DFT results

Ti₄CrWN₆ in C2/m by TPSS (remark: doubtful: it includes the strain energy of another functional's geometry) => ΔE_mix vs. Immm Ti₂CrN₃ and Immm Ti₂WN₃ 0.581 meV per atom